Simulation summary

At the HSE level, a (100) slab of Cu2SiTe3 [Imm2, #44] (4.2 Å film) shows an EA of 3.71 eV.
According to GW (G0W0 from r²SCAN), a (11-20) slab of KZnSb [P-6m2, #187] (4.5 Å film) has a calculated minimum vertical band gap of 2.698 eV.
At the MACE-MPA-0 (machine-learned potential) level, a (100) slab of ZrIrCu [Cmcm, #63] (6.3 Å film) shows a surface formation energy of 1.77 J/m^2.
According to r²SCAN+D3(BJ)-ATM, Sb(Bi) in Bi2Al4O9 [Pbam, #55] (1 in 4) has a substitution energy E_sub of -0.19 eV.